First-principles data

| crystal | case | method | remark | result |
|---|---|---|---|---|
| α-cristobalite SiO2(101) terminated by 4.9 non-geminal single silanol groups per nm² | reaction O-Hf(NEtMe)3* + N2H4 → O-Hf(NEtMe)2(NHNH2)* + HNEtMe (co-reactant's ligand exchange; following O-H* + Hf(NEtMe)4 → O-Hf(NEtMe)3* + HNEtMe; the grafted Hf is bonded to one O and one OH of the surface), periodic surface cell, 1.63 nm² | transition-state theory on RPBE//r2SCAN+rVV10 | r2SCAN+rVV10 missed its lab check on barriers; a barrierless path may exist; a higher saddle may lie on the way; a lower path may exist | log10 of the rate in s⁻¹ per unoccupied site for gas-phase reactant at 1 Torr crossing the barrier at 200 °C -10.5; log10 of the rate in s⁻¹ per unoccupied site for gas-phase reactant at 1 Torr crossing the barrier at 300 °C -8.6; log10 of the rate in s⁻¹ per unoccupied site for gas-phase reactant at 1 Torr crossing the barrier at 400 °C -7.3; log10 of the surface reaction rate constant in s⁻¹, starting from the adsorbed state, at 100 °C -3.5; log10 of the surface reaction rate constant in s⁻¹, starting from the adsorbed state, at 200 °C -0.1; log10 of the surface reaction rate constant in s⁻¹, starting from the adsorbed state, at 300 °C 2.1 |
| otherwise H-terminated Si(110) | reaction Ge2H6(g) → Ge2H5* + H* (dissociative adsorption) at two bonded surface atoms (bare Si and bare Si), periodic surface cell, 1.25 nm² | transition-state theory on HSE06-D3(BJ)//r2SCAN+rVV10 with a CCSD(T) cluster correction | r2SCAN+rVV10 missed its lab check on barriers | log10 of the rate in s⁻¹ per unoccupied site for gas-phase reactant at 1 Torr crossing the barrier at 400 °C 1.2; log10 of the rate in s⁻¹ per unoccupied site for gas-phase reactant at 1 Torr crossing the barrier at 600 °C 1.3; log10 of the rate in s⁻¹ per unoccupied site for gas-phase reactant at 1 Torr crossing the barrier at 800 °C 1.5; log10 of the rate in s⁻¹ per unoccupied site for gas-phase reactant at 1 Torr crossing the barrier at 1000 °C 1.6; log10 of the surface reaction rate constant in s⁻¹, starting from the adsorbed state, at 400 °C 8.9; log10 of the surface reaction rate constant in s⁻¹, starting from the adsorbed state, at 600 °C 9.8 |